Computed values

formula; symmetry; case; theory; remark; result; measured
Mg2ScSn; P4/mmm; -; DFT (PBEsol); -; "elastic stiffness coefficient c13 28.88 GPa; elastic stiffness coefficient c33 108.5 GPa; elastic stiffness coefficient c44 50.62 GPa; Poisson's ratio (Hill) 0.202; polycrystalline longitudinal elastic wave velocity v_l 5.380 km s⁻¹; polycrystalline shear wave velocity 3.287 km s⁻¹"; -
Zr2CTe; P6_3/mmc, No. 194; -; hybrid DFT (HSE06); -; mean atomic volume 18 Å³/atom; -
YSc3Cu4; P4/mmm, No. 123; -; DFT (PBEsol); -; frequency of the lowest Γ-point optical mode (negative values denote imaginary frequencies) 17.93 cm^-1; -
AlB2-type manganese diboride; P6/mmm, No. 191; shear strain of +1.12% between the [0001] and [11-20] directions; optB88-vdW; -; net spin moment 0.0 Bohr magnetons per atom; unstrained MnB2 (AlB2 type, P6/mmm): saturation moment per atom = 0.0633 μB
La3Y3InGa2Ge3; C2, No. 5; +3% (001) biaxial strain; DFT (r2SCAN); without LO-TO splitting; ω_max(Γ) 175 cm^-1; -
Hf2Ti2O; P-3m1, No. 164; -; MACE-MPA-0 (machine-learned potential); without LO-TO splitting; ω_max(Γ) 327 cm^-1; -
AgCo2BO4; I-42m; -; hybrid DFT (HSE06); not the ground state; electron effective mass m* 0.36 m₀; -
BaZnGa2Al; I-4m2, No. 119; -; DFT (r2SCAN); -; "lattice parameter along the a axis 4.448 Å; lattice constant c 11.17 Å; ρ_calc 5.547 g/cm3; mean nearest-neighbor separation 2.809 Å"; -
HfTiSn2C4; P3m1, No. 156; -; hybrid DFT (HSE06); without LO-TO splitting; ω_max(Γ) 757 cm^-1; -
Cd4As5P3; P2, No. 3; -; AM05; -; formation energy from the elements -0.1 eV atom⁻¹; -
In2AlNAs2; I-4m2, No. 119; -; DFT (r2SCAN); without LO-TO splitting; ω_max(Γ) 432 cm^-1; -
Sn2Ge2PAs3; C2, No. 5; -; DFT (r2SCAN); -; mean density of states in a window of roughly ±0.2 eV centred on E_F 0.255 states/eV per atom; -
Cr3WSb8; P422, No. 89; -3.6% biaxial strain parallel to (110), zero out-of-plane strain; hybrid DFT (HSE06); -; theoretical energy band gap 0.0 eV; -
CaHgI2; R-3m, No. 166; +4.5% biaxial strain parallel to (11-20), zero out-of-plane strain; DFT (r2SCAN); without LO-TO splitting; ω_max(Γ) 203 cm^-1; -
In3GaSbPAs2; Cm, No. 8; -; DFT-LDA; -; bulk modulus B 59 GPa; -
ZrSi2C3; Pmm2, No. 25; -; MS-B86bl; -; mean atomic volume 12 Å³/atom; -
ZrSn2; Cmcm, No. 63; -; DFT (PBEsol); without LO-TO splitting; ω_max(Γ) 198 cm^-1; -
TaMo3CN; Cm, No. 8; -; PET-OMat-S (machine-learned potential); -; mean atomic volume 13 Å³/atom; -
Ag2CdSiSe4; Pmn2_1, No. 31; -; MS-PBEl; doubtful: it includes the strain energy of another functional's geometry; formation energy from the elements -0.3 eV atom⁻¹; -
SnSiC; P-3m1, No. 164; uniaxially strained by +3% along [1-100]; DFT (r2SCAN); -; mean atomic volume 18 Å³/atom; -
Hf2CAs; P6_3/mmc, No. 194; -; SevenNet-l3i5 (machine-learned potential); -; frequency of the lowest Γ-point optical mode (negative values denote imaginary frequencies) 61.14 cm^-1; -
MnPt8; I4/mmm; -; v2-sregTM; -; "mean density of states in a window of roughly ±0.2 eV centred on E_F 1.106 states/eV per atom; spin polarization ratio near the Fermi energy 21.88 %; maximum local spin moment 3.798 μB"; -
Sr2ScSbO6; I4/m, No. 87; +1.6% (110) biaxial strain; DFT (PBEsol); -; "E_strained − E_unstrained 6.686 meV/atom; mean in-plane normal stress in the tension-positive convention 5.032 GPa"; -
BaRh2Zn; R-3m, No. 166; -; DFT (r2SCAN); -; mean atomic volume 24 Å³/atom; -